First-principles data

When AlScSe₄Sr [P4/nbm] is calculated with MACE-MPA-0 (machine-learned potential), the energy of formation is -1.48 eV per atom.
When AgNi₄Pt₃ [P2/m] is calculated with TASK, the density of states within about 0.2 eV of the Fermi level is 0.885 states/eV per atom, the spin polarisation near the Fermi level is -65.97 % and the largest spin moment on one atom is 0.920 μB.
We ran PBEsol on ordered Rb₀.₅Na₀.₅PbSb₀.₂₅As₀.₇₅ [Cm] ((001) plane strained biaxially by +2%, remaining dimensions unchanged) and found that its calculated band gap is 0.23 eV.
We ran PET-OMat-S (machine-learned potential) on Bi₂HgSn [P4/mmm] and found that its energy relative to the Fm-3m order is 17.35 meV/atom.
When Mg₂O₅Sc₂ [P6₃/mmc] (-4.5% strain along [1-100], no Poisson relaxation) is calculated with HSE06, the calculated band gap is 4.54 eV.
We ran r2SCAN on Au₁₁Mn₃ [C2/m] and found that its density of states within about 0.4 eV of the Fermi level is 0.271 states/eV per atom, its spin polarisation near the Fermi level is -5.68 % and its largest spin moment on one atom is 4.088 μB.
When ordered Co₂Ge₀.₅Si₀.₅ [P4/mmm] (lattice fixed to that of Pt₄GeSi) is calculated with PBEsol+SOC, the net moment is 0.56 μB per atom.
When ordered CrZr₀.₅Ti₀.₅N₂ [C2/m] (spin-parallel state) is calculated with PBEsol, the net moment is 0.51 μB per atom.
We ran PBEsol on Co₃Ti₂Zn [R-3m] (remark: without LO-TO splitting) and found that its top optical phonon is 418 cm⁻¹.
We ran PET-OMat-S (machine-learned potential) on FeGa₂HfMn [I-4m2] (remark: without LO-TO splitting) and found that its top optical phonon is 280 cm⁻¹.
We ran HSE06 on Er₃GaO [Pm-3m] and found that its density of states within about 0.2 eV of the Fermi level is 0.506 states/eV per atom, its spin polarisation near the Fermi level is 10.73 % and its largest spin moment on one atom is 3.035 μB.
We ran MACE-MPA-0 (machine-learned potential) on AlGa₂Ni₆ [C2/m] and found that its lowest optical phonon at the zone centre (negative if imaginary) is -69.15 cm⁻¹.
When Mo₂S₄V [C2/m] is calculated with PBEsol, the energy of formation is -0.89 eV per atom.
We ran HSE06 on BiSc₅Se₄ [Immm] ((001)-plane biaxial strain: +0.5%) and found that its calculated band gap is 0.00 eV.
We ran MACE-MPA-0 (machine-learned potential) on Sc3Au2Cu [P-3m1] (remark: without LO-TO splitting) and found that its top optical phonon is 184 cm⁻¹.
When ordered Cs₀.₅Rb₁.₅PI₅ [Pmm2] is calculated with HSE06, the bulk modulus is 8 GPa.